Simulation summary

compound, symmetry, case, method, remark, electron effective mass [electron masses]
ZnPbSSe, P3m1, -, revPBE, -, 0.40
TlGaPAs, Pmm2, -, mBJ, doubtful: the gap is so narrow that the bands may be inverted, 0.03
TiZrHf2O8, P-42m, "(001) plane strained biaxially by +2.4%, remaining dimensions unchanged", PBEsol, doubtful, 2.67
Ta2O5, Pmm2, +3.6% biaxial strain in the (001) plane, PW91, -, 0.54
Hg2Pb2S3Se, P3m1, 1.5 GPa, PBEsol, doubtful: the gap is so narrow that the bands may be inverted, 0.12
HgMg3F8, C2/m, -, LAK, -, 0.66
ZrHfO4, Pc, -, GLLB-SC, -, 2.25
TiZrSnS6, -, ultrathin sheet, PBE, -, 0.52
TaAlSr2O6, P4/mmm, +3.6% [001]/[100] shear strain, revPBE, doubtful, 0.43
ScTaO4, Cmmm, -, PBE, doubtful, 0.88
Zn3CdS4, P3m1, "(0001) biaxial strain, ε = -1%", PBEsol, -, 0.16
AlInCdO4, Imma, "(001) plane strained biaxially by +4.5%, remaining dimensions unchanged", LDA, -, 0.16
AsAlO3, R3m, 3 GPa, PBE, -, 0.71
ThNiSn, F-43m, -, SCAN, -, 0.31
GeBi3SbS7, P3m1, "(0001) biaxial strain, ε = -1%", rev-vdW-DF2, -, 0.23
Mo2SSe3, -, "ultrathin sheet, +1.6% in-plane biaxial strain", LDA, -, 0.51